First-principles data

We ran r2SCAN-D4//ωB97X-D3(BJ) on dissociative electron ionisation of an isolated SiH(NH2)3 molecule giving neutral Si(NH2)3, H⁺ and 2 outgoing electrons (remark: not checked against measurements) and found that its thermochemical threshold Eth(0 K) is 17.43 eV.
When the gas-phase dissociative electron attachment e⁻ + RuO2H → Ru(O)H⁻ + O is calculated with CCSD(T)//ωB97X-D3(BJ) (remark: not checked against measurements; some of this molecule's thresholds have a large triples correction; a ground state's spin is unsure), the thermochemical threshold Eth(0 K) is 3.97 eV.
When the gas-phase DEA reaction IrHF + e⁻ → IrH + F⁻ is calculated with B2GP-PLYP-D3(BJ)//ωB97X-D3(BJ) (remark: not checked against measurements; a ground state's spin is unsure), the thermochemical threshold Eth(0 K) is 0.51 eV.
When dissociative electron ionisation of an isolated ZrCl3(NH2) molecule giving neutral ZrCl2(NH2), Cl⁺ and 2 outgoing electrons is calculated with ωB97M-V//ωB97X-D3(BJ) (remark: not checked against measurements), the thermochemical threshold Eth(0 K) is 17.93 eV.
When POBr2⁻ formation by electron attachment to gas-phase POBr3 with loss of a neutral bromine atom is calculated with PBE0-D3(BJ)//ωB97X-D3(BJ) (remark: not checked against measurements), the thermochemical threshold Eth(0 K) is -0.83 eV.
We ran ωB97M-V//ωB97X-D3(BJ) on the gas-phase dissociative electron attachment e⁻ + MoBr4 → MoBr3 + Br⁻ (remark: not checked against measurements) and found that its thermochemical threshold Eth(0 K) is -0.58 eV.
When the capture of a free electron by vapor-phase Si(O)H(OH) with dissociation to Si(O)H⁻ + OH is calculated with PBE0-D3(BJ)//ωB97X-D3(BJ) (remark: not checked against measurements), the thermochemical threshold Eth(0 K) is 3.34 eV.
We ran PBE0-D3(BJ)//ωB97X-D3(BJ) on dissociative electron ionisation of an isolated CoCl2 molecule into CoCl⁺, atomic chlorine and 2 outgoing electrons (remark: not checked against measurements) and found that its thermochemical threshold Eth(0 K) is 12.84 eV.
When the gas-phase dissociative electron attachment e⁻ + Si(allyl)Me3 → Si(allyl)Me2⁻ (rearranged) + CH3 is calculated with ωB97M-V//ωB97X-D3(BJ) (remark: not checked against measurements), the thermochemical threshold Eth(0 K) is 2.90 eV.
We ran ωB97M-V//ωB97X-D3(BJ) on the gas-phase dissociative electron attachment e⁻ + SbH2(tBu) → SbH(tBu)⁻ + H (remark: not checked against measurements) and found that its thermochemical threshold Eth(0 K) is 1.58 eV.
When the gas-phase dissociative electron attachment e⁻ + MoO(acac) → Mo(acac)⁻ + O (acac: acetylacetonato) is calculated with r2SCAN-D4//ωB97X-D3(BJ) (remark: not checked against measurements; a ground state's spin is unsure), the thermochemical threshold Eth(0 K) is 6.35 eV.
When the gas-phase dissociative ionization e⁻ + SiH2(SMe) → SiH(SMe)⁺ + H + 2 e⁻ is calculated with B2GP-PLYP-D3(BJ)//ωB97X-D3(BJ) (remark: not checked against measurements), the thermochemical threshold Eth(0 K) is 10.60 eV.
We ran r2SCAN-D4//ωB97X-D3(BJ) on the gas-phase dissociative ionization e⁻ + AlH2(OEt) → AlH(OEt)⁺ + H + 2 e⁻ (remark: not checked against measurements) and found that its thermochemical threshold Eth(0 K) is 10.31 eV.
We ran CCSD(T)//ωB97X-D3(BJ) on the gas-phase dissociative ionization e⁻ + Ga(vinyl) → Ga⁺ + C2H3 + 2 e⁻ (remark: not checked against measurements) and found that its thermochemical threshold Eth(0 K) is 9.02 eV.
When the GeCl(NH2)⁺ + NH2⁻ channel in the electron-impact ion-pair dissociation of gas-phase GeCl(NH2)2 is calculated with PBE0-D3(BJ)//ωB97X-D3(BJ) (remark: not checked against measurements), the thermochemical threshold Eth(0 K) is 10.34 eV.
We ran B2GP-PLYP-D3(BJ)//ωB97X-D3(BJ) on dissociative electron ionisation of an isolated RhCl(CO)2 molecule giving neutral Rh(CO)2, Cl⁺ and 2 outgoing electrons (remark: not checked against measurements) and found that its thermochemical threshold Eth(0 K) is 16.53 eV.